At the RPBE level, diffusion of the pair of substitutional W and a vacancy on Si sites along the (112)[1-10] symmetric tilt grain boundary in C11b MoSi2 (remark: not checked against measurements; the defect's lowest form includes an antisite, and might come apart) shows an activation energy for migration along [1-10] of 2.55 eV, an activation energy for migration along [11-1] of 3.50 eV, a migration barrier along the easiest direction, referenced to bulk of 1.51 eV and a migration barrier in the easiest direction minus the bulk's, plus the segregation energy of -0.92 eV.

According to DD-PBE0 on HSE06 geometries, the Zn-Al pair (ZnGa–AlGa) in alpha-GaN (charge 0, spin 1/2, about C1 symmetry, nucleus: Zn with 4 N at 1.98 to 2.24 Å, part of the defect, 2.24 Å from the atom with the most spin) (remark: the isotropic part lacks core polarization) has an a_iso(⁶⁷Zn) of -43.0 MHz and a b(⁶⁷Zn) (hyperfine convention A∥ = a + 2b) of 6.84 MHz.

At the r2SCAN+rVV10 level, Ge(111), each top Ge atom capped by one H, after adsorption of 3.2 HCl nm⁻² (lateral cell area of 1.25 nm²) (remark: a rebuilt layer, which a real surface needn't reach; this method missed its lab check on level shifts) shows a shift of the vacuum level from the unmodified surface, relative to the potential deep in the slab of 0.53 eV.

At the harmonic transition-state theory on RPBE//rev-vdW-DF2 level, the reaction AlCl* → Al* + Cl* on Al/Rh-terminated RhAl(110) precovered with 4.9 AlCl per nm² (simulation cell of 1.01 nm² in the surface plane) (remark: an adsorbed state may be short-lived; the barrier may be too high, as the path starts above the reactants' lowest state) shows a log10(k_rev/s⁻¹) at 300 °C, per site at unit coverages of 9.3.